DFT results

Experiment gives unstrained Si (cubic, Fd-3m) a density of 2.33 g/cm³ (298 K). Experiment gives unstrained Si (δ-Si, α-La type, P63/mmc) a = 3.8, c = 6.28 Å (decompressed from β-Si). Within r2SCAN, hexagonal diamond Si (P63/mmc) (+2.4% uniaxial strain along [0001]) is found to have a unit-cell parameter a of 3.817 Å, a c lattice constant of 6.488 Å, a calculated density of 2.278 g/cm3, an average nearest-neighbor distance of 2.357 Å, a shortest Si–X distance (X in the first shell) of 2.357 Å and a distance from silicon to the furthest atom in its first coordination sphere of 2.408 Å.